Simulation summary

| Crystal | Case | Functional | Remark | Result |
|---|---|---|---|---|
| Mg-doped Si3Ge (P-4m2, 6.25% of Ge sites substituted, 7.5×10²⁰ cm⁻³) | ordered alloy supercell, periodic charge-neutral doping, pristine r2SCAN lattice constants, SOC not included | HSE06 on r2SCAN geometries | not checked against measurements; its carriers are neither clearly free nor bound | shift of the conduction band edge on doping (aligned at the host's cores) 0.101 eV; spectral weight kept by the conduction band edge 90 %; share of the conduction band edge on Mg 1.2 % |
| Zn2SnO4 (P4122) doped with 3.1×10^21 cm^-3 Ti on Zn sites (12.5% substitution) | periodically repeated neutral dopants, site with 6 O neighbors, r2SCAN lattice constants of the pristine host, no SOC | TASK on r2SCAN geometries | not checked against measurements; dopant states pin the Fermi level, so the carrier count is an estimate | shift of the conduction band edge on doping (aligned at the host's cores) -0.063 eV; spectral weight kept by the conduction band edge 94 %; share of the conduction band edge on Ti 2.1 %; spin splitting of the conduction band edge (minority minus majority) 0.080 eV |
| HfS2, P-3m1 phase, with 5.56% of S replaced by As (1.7 × 10^21 cm^-3) | bulk layered material, ordered neutral dopants, lattice constants fixed at pristine r2SCAN+rVV10 values, SOC neglected | LAK on r2SCAN+rVV10 geometries | not checked against measurements; its carriers are neither clearly free nor bound | shift of the conduction band edge on doping (aligned at the host's cores) 0.032 eV; spectral weight kept by the conduction band edge 98 %; share of the conduction band edge on As 1.6 %; spin splitting of the conduction band edge (minority minus majority) 0.033 eV |
| Ga-site-doped GaN (P63mc, [Ca]/([Ca]+[Ga]) = 2.78%, N_Ca = 1.2×10²¹ cm⁻³) | periodically repeated neutral dopants, lattice constants fixed at the undoped r2SCAN values, no SOC | r²SCAN | not checked against measurements; its carriers are neither clearly free nor bound | shift of the conduction band edge on doping (aligned at the host's cores) 0.081 eV; spectral weight kept by the conduction band edge 97 %; share of the conduction band edge on Ca 0.2 %; spin splitting of the conduction band edge (minority minus majority) 0.018 eV |
| lead-doped 4H-SiC (P6_3mc) containing 3.0×10²¹ cm⁻³ of substitutional Pb_Si (6.25% of that sublattice) | uncharged dopants in a regular array, each on a hexagonal site next to 4 carbon atoms, r2SCAN lattice as before doping, 3m symmetry at the dopant, SOC ignored | HSE06 on r2SCAN geometries | not checked against measurements; another form is close in energy, and other methods may prefer it | shift of the conduction band edge on doping (aligned at the host's cores) 0.165 eV; spectral weight kept by the conduction band edge 92 %; share of the conduction band edge on Pb 4.7 % |